DFT results

Al2Au2Dy in P4/nmm by BLYP+U+SOC → total magnetic moment per atom 1.0 μB/atom
NaBi2NbO6 in P21/c, (010) surface, 6.0 Å film by HSE06 → theoretical direct band gap 4.178 eV
AuPd2Si4 in R-3m by PET-OMAD-S (machine-learned potential) → E_f -0.3 eV per atom
Dion–Jacobson layered perovskite Nb2BiCsO7 by HSE06 → theoretical widest band gap in the vicinity of the Fermi level 4.020 eV, theoretical gap between the highest occupied and lowest unoccupied levels 4.020 eV
Bi2AgF8 in C2/m by BEEF-vdW (remark: doubtful: the average over energy may be far from the value at the Fermi level itself, and can even change the other way) → DOS within ~0.4 eV of EF 0.364 states/eV per atom
(001)-oriented ordered Ga0.5Al0.5Cl2 surface in P21/c, 9.4 Å slab by vdW-DF3-opt2 → conduction band minimum below the vacuum level 2.9 eV
In3NiCa3Ge2 in P-62m by LDA (remark: doubtful: it includes the strain energy of another functional's geometry) → E_f -0.5 eV per atom
(110)-oriented CuNaC2 surface in P4/mmm, 15.8 Å slab by r2SCAN+rVV10 → theoretical direct band gap 1.354 eV
ordered Rb0.2Na0.8I in C2/m by HSE06 → E_f -1.5 eV per atom
(11-20)-oriented In4CdSb4S surface in R3m, 9.1 Å slab by PBEsol → IP 4.8 eV
Cd6STe5 in P3m1 by HSE06 → theoretical widest band gap in the vicinity of the Fermi level 1.199 eV, theoretical gap between the highest occupied and lowest unoccupied levels 1.199 eV
(11-20)-oriented Sn2Pd3Sc2 surface in R3m, 11.3 Å slab by r2SCAN+SOC → DOS within ~0.2 eV of EF 0.635 states/eV per atom
ZnNiPt2Sc4 in R-3m, Zr replacing Sc (14-fold site), 1 out of 16 by PET-OMAD-S (machine-learned potential) → substitution energy E_sub 0.4 eV
CaLaCo4 in F-43m, neutral La-on-Ca antisite, 24-atom cell by optB88-vdW → DOS within ~0.4 eV of EF 1.342 states/eV per atom, DOS spin polarization near EF -51.40 %, total magnetic moment per cell 12.64 μ_B, largest local spin magnetic moment μ_spin 1.023 μ_B
FeNiCu2 in P4mm by r2SCAN → average volume per atom 11 A^3/atom
NaF3 in R-3m, (11-20) surface, 3.7 Å film by r2SCAN → conduction band minimum below the vacuum level 5.9 eV
InS, Ga substituting for In in a sheet, 1 in 18 by HSE06 → conduction band minimum below the vacuum level 4.2 eV
(100)-oriented CoTiGe surface in Pnma, 9.2 Å slab by r2SCAN+rVV10 → theoretical band gap 0.0 eV
IrPt4Ni5 in P4/mmm, Pd substituting for Pt (site 2 of 2), 6.25% Pd by PBEsol → lattice parameter a 2.668 Å, unit-cell parameter c 17.81 Å, avg. dopant–NN distance (12 neighbors) 2.633 Å, relative variation of the volume per atom -0.106 %
FeMo4Ta5 in P4/mmm, neutral Mo vacancy (14-fold site), 40 atoms/cell by PBEsol → DOS within ~0.4 eV of EF 0.744 states/eV per atom, DOS spin polarization near EF 4.62 %, total magnetic moment per cell 2.475 μ_B, largest local spin magnetic moment μ_spin 1.065 μ_B
(11-20)-oriented TlK surface in P63/mmc, 10.7 Å slab by PBEsol → surface formation energy 0.3 J/m²
Ce2Si7 in Cmmm by MACE-MPA-0 (machine-learned potential) → E_f -0.4 eV per atom
Ta2CuSb3 in P-4m2 by r2SCAN → DOS within ~0.4 eV of EF 0.497 states/eV per atom
(110)-oriented CuPtCo surface in P4mm, 7.6 Å slab by r2SCAN+rVV10 → E_vac − EF 5.0 eV
TcRb3O4 in I-42m by PBEsol → effective mass of electrons 1.47 m₀
Zr6IrSn2 in P-62m, As substituting for Sn, 1 in 6 by r2SCAN → DOS within ~0.4 eV of EF 0.899 states/eV per atom
(11-20)-oriented In4N3As surface in P3m1, 5.5 Å slab by r2SCAN → conduction band minimum below the vacuum level 4.7 eV
(110)-oriented NiInSb surface in F-43m, 6.6 Å slab by SG4 (remark: doubtful: it includes the strain energy of another functional's geometry) → surface formation energy 0.9 J/m²
ZnPd2Fe, (110) slab, thickness of about 8 Å, with substitution of the outermost Zn by Ag by r2SCAN → total magnetic moment per atom 0.9 μB/atom
In3GaS4 in Cm by MACE-MPA-0+D3(BJ) (machine-learned potential) → bulk modulus K 33 GPa
Ba3GeO in Pnma, (001) surface, 7.4 Å film by HISS → conduction band minimum below the vacuum level 1.5 eV
Zr3YN4 in Cmmm, neutral N vacancy (next to 2 Y and 4 Zr), 32 atoms/cell by r2SCAN → DOS within ~0.4 eV of EF 0.295 states/eV per atom